Simulation summary

Compound	Space group	System	Theory	Remark	Defect formation energy [eV]
W3Mo5N4	Pmm2	neutral W vacancy (site 1 of 3), 24-atom cell, from the pure elements	AM05	doubtful: it includes the strain energy of another functional's geometry	1.19
Hf<sub>3</sub>RhCo<sub>2</sub>Al<sub>3</sub>	No. 157	neutral missing Hf atom, 27-atom cell, from the pure elements	r2SCAN+rVV10	doubtful: it includes the strain energy of another functional's geometry	3.87
RuPt<sub>2</sub>CuAl<sub>2</sub>	No. 115	neutral missing Ru atom, 24-atom cell, from the pure elements	DFT (r2SCAN)	-	0.20
Ge4SSeTe2	R3m	O_{i}×, 32-atom cell, from the pure elements	DFT-PBEsol	doubtful: the cells may differ in a second way, such as a distortion that only some of them made, so their differences needn't come from the stated change	-0.72
Sn3GeSi6	Cm	neutral Ge-on-Si antisite (site 1 of 6), 30-atom cell, from the pure elements	DFT (r2SCAN)	-	-0.09
Hf3Zr4CN6	P1	neutral Zr vacancy (site 1 of 4), 28-atom cell, from the pure elements	PET-MAD-S 1.6 (machine-learned potential)	-	3.23
Pt<sub>4</sub>Pd<sub>3</sub>	No. 71	neutral missing Pt atom (next to 5 Pd and 7 Pt), 35-atom cell, Pd-rich	hybrid DFT (HSE06)	doubtful: it includes the strain energy of another functional's geometry	1.03
RhF<sub>3</sub>	No. 227	neutral missing F atom, 32-atom cell, F-rich	hybrid DFT (HSE06)	doubtful: it includes the strain energy of another functional's geometry	4.26
IrPtSi	No. 216	neutral Si self-interstitial, 48-atom cell, from the pure elements	SCAN+rVV10	doubtful	-0.19
NbVI<sub>6</sub>	No. 162	neutral Li interstitial defect, 24-atom cell, from the pure elements	r2SCAN+D3(BJ)-ATM	doubtful: the run may have ended in a false, metastable or unconverged electronic or spin state	-1.62
YSc3Zn8	P3m1	neutral Zn-on-Sc antisite (next to 3 Sc, 1 Y and 12 Zn), 36-atom cell, from the pure elements	hybrid DFT (HSE06)	doubtful: it includes the strain energy of another functional's geometry	0.54
Hf<sub>2</sub>Ti<sub>2</sub>VN<sub>5</sub>	No. 166	neutral missing N atom (next to 3 Ti and 3 V), 40-atom cell, from the pure elements	DFT-PBEsol	-	1.81
Zn<sub>6</sub>SeTe<sub>5</sub>	No. 6	neutral missing Zn atom (site 2 of 6), 24-atom cell, from the pure elements	DFT (r2SCAN)	-	2.70
Cr<sub>3</sub>N	No. 149	neutral missing Cr atom, 24-atom cell, N-rich	rev-vdW-DF2	doubtful: it includes the strain energy of another functional's geometry	1.31
Pt<sub>4</sub>AuCu	No. 123	neutral Au-on-Pt antisite (next to 4 Cu and 8 Pt), 24-atom cell, from the pure elements	DFT (r2SCAN)	-	0.16
WMo<sub>2</sub>O<sub>8</sub>	-	neutral missing O atom (2-fold site) in a sheet, 33-atom cell, from the pure elements	AM05	doubtful: it includes the strain energy of another functional's geometry	4.87
RbTaSBr<sub>4</sub>	No. 5	neutral Rb self-interstitial, 28-atom cell, from the pure elements	MACE-MPA-0 (machine-learned potential)	doubtful: it includes the strain energy of another functional's geometry	-0.97
Ag<sub>5</sub>F<sub>3</sub>Br<sub>2</sub>	No. 12	neutral Ag self-interstitial, 30-atom cell, from the pure elements	MACE-MPA-0+D3(BJ) (machine-learned potential)	-	0.75
ZrP<sub>2</sub>O<sub>6</sub>F<sub>2</sub>	-	neutral missing P atom in a sheet, 33-atom cell, from the pure elements	DFT (r2SCAN)	-	13.41
Co<sub>3</sub>Si	No. 225	neutral Si-on-Co antisite (next to 8 Co), 32-atom cell, Co-rich	DFT-PBEsol	-	-0.05
Rb2Mn3Se4	Ibam	neutral Mn vacancy (site 1 of 2), 36-atom cell, from the pure elements	DFT-PBEsol	not the ground state	0.35
La4Ir3Cu	Pmm2	neutral Ir vacancy (site 3 of 3), 32-atom cell, from the pure elements	PET-OMat-S (machine-learned potential)	-	1.34
Ru<sub>2</sub>CuZn<sub>9</sub>	No. 123	neutral Zn-on-Cu antisite, 48-atom cell, from the pure elements	r2SCAN+SOC	doubtful: it includes the strain energy of another functional's geometry	0.21
Hf<sub>2</sub>RhNiCu<sub>2</sub>Al<sub>2</sub>	No. 115	neutral Hf-on-Ni antisite, 32-atom cell, from the pure elements	DFT-PBEsol	-	3.32